Computed values

IrPdCuSn in F-43m, No. 216 by DFT (r2SCAN) -> NN Ir–Cu separation 2.70 Å, NN Ir–Sn separation 2.70 Å, NN Pd–Cu separation 2.70 Å
NbV2WMo5 in Cmc21, No. 36 by DFT (r2SCAN) -> NN V–W separation 2.66 Å, NN V–Mo separation 2.68 Å, NN Mo–Mo separation 2.69 Å, NN W–Mo separation 2.70 Å, NN Nb–V separation 2.72 Å
LaCuMgTe3 in P21/m, No. 11 by r2SCAN+rVV10 -> NN Cu–Te separation 2.61 Å, NN Mg–Te separation 2.87 Å, NN La–Te separation 3.23 Å
C16H12N2 in P21/c by r2SCAN+rVV10 -> NN C–H separation 1.08 Å, NN C–N separation 1.16 Å, NN C–C separation 1.38 Å
C12H8Cl2N2O5 in P-1 by r2SCAN+rVV10 -> NN H–O separation 0.98 Å, NN C–H separation 1.08 Å, NN C–O separation 1.22 Å, NN O–N separation 1.22 Å, NN C–N separation 1.32 Å, NN C–C separation 1.38 Å
Y3Pt2Si3 in Cmcm by DFT (r2SCAN) -> NN Pt–Si separation 2.47 Å, NN Y–Pt separation 2.96 Å, NN Y–Si separation 2.97 Å
La2MnNi3Ge4 in P-4m2 by DFT (r2SCAN) -> NN Ni–Ge separation 2.40 Å, NN Mn–Ge separation 2.52 Å, NN La–Ge separation 3.20 Å
CaAgSeBr in R-3m, No. 166 by r2SCAN+rVV10 -> NN Ag–Se separation 2.74 Å, NN Ca–Br separation 2.90 Å